| Crystal | Space group | Theory | Computed lowest direct bandgap [eV] |
|---|---|---|---|
| monoclinic ordered SnS₀.₅Se₁.₅ | C2/m | HSE06@PBE | 1.227 |